{"compound": "α-cristobalite SiO2(101) slab with single (Q3) silanols at a coverage of 4.9 nm⁻²", "system": "C atom (in C13H17Hf; bonded to H, 2 C and Hf; one of 8 alike) of the adsorbed product of the step O-H* + Hf(MeCp)2Me(OMe) → O-Hf(MeCp)2Me* + MeOH, adsorbed at a surface density of 0.61 × 10¹⁴ per cm²", "method": "r2SCAN ΔSCF on r2SCAN+rVV10 geometries", "remark": "not checked against measurements; the product may have lower forms", "core-level C 1s binding-energy shift (relative to C bonded to H, 2 C and Hf in gaseous Hf(MeCp)2Me(OMe), 1.42, 1.42 and 2.50 Å from its heavy neighbours) [eV]": 0.26, "initial-state part of the C 1s shift (relative to C bonded to H, 2 C and Hf in gaseous Hf(MeCp)2Me(OMe), 1.42, 1.42 and 2.50 Å from its heavy neighbours) [eV]": 0.78, "final-state (screening) part of the C 1s shift (relative to C bonded to H, 2 C and Hf in gaseous Hf(MeCp)2Me(OMe), 1.42, 1.42 and 2.50 Å from its heavy neighbours) [eV]": -0.52}